Task: estimate the r²SCAN result for an In atom (bonded to 5 O; to 6 O without the defect; 2.70 Å from the defect) at interstitial H (charge +1; as a hydroxyl; nearest metals Zn at 2.4 Å, Zn at 2.5 Å, Zn at 2.6 Å, Ga at 2.6 Å and In at 2.6 Å) in amorphous InGaZnO4 (cooled at 270 K/ps) (remark: such values missed their lab check, which had only other elements; a learned potential made the glass).
Answer: ¹¹⁵In quadrupolar coupling constant C_Q -209 MHz and quadrupole asymmetry parameter η 0.77